PF2* ⟶ PF* + F* dissociation on the mixed Ru/Si-terminated (110) facet of RuSi (CsCl type)
functional: harmonic transition-state theory on RPBE//rev-vdW-DF2
log10(k_1/s⁻¹), forward step, T = 200 °C: 3.8
log10(k_1/s⁻¹), forward step, T = 300 °C: 5.4
log10(k_1/s⁻¹), forward step, T = 400 °C: 6.5
log10 of the reverse rate constant in s⁻¹ at 300 °C, per site at unit coverages: 6.8

a free-standing (100) film of 8 cation layers cut from anatase (I41/amd) TiO2, 2×1 cell, with 10 H2O taken up on each face per 72 Å² cell
functional: r²SCAN+rVV10
remark: not checked against measurements
cation layer 1–2 spacing change vs. bulk (layer 1 at surface, avg. of both sides): -0.7 %
cation layer 2–3 spacing change vs. bulk (layer 1 at surface, avg. of both sides): 1.2 %
cation layer 3–4 spacing change vs. bulk (layer 1 at surface, avg. of both sides): -0.7 %
cation layer 4–5 spacing change vs. bulk (layer 1 at surface, avg. of both sides): 0.7 %

gaseous P(NMe2)2⁺, singlet, cation of: bis(dimethylamido)phosphorus
functional: ωB97X-D3(BJ)
distance from central P to ligand N: 1.614 Å
∠N–P–N: 110 °

gaseous Ba(C9H23N3)(C2H12B2N)2 (C9H23N3 has SMILES CN(C)CCN(C)CCN(C)C, C2H12B2N has SMILES [BH3-][N+]([BH3-])(C)C), from the crystal with space group P21/c, 4 formula units per primitive cell
functional: rev-vdW-DF2
molecular dipole moment: 7.24 D
mean Ba–N bond distance: 2.970 Å
mean Ba–B bond distance: 3.145 Å